Computed values

DFT (r2SCAN) run on Ag6Pd2Mg in C2/m, no. 12 finished: mean atomic volume = 16.7 Å³/atom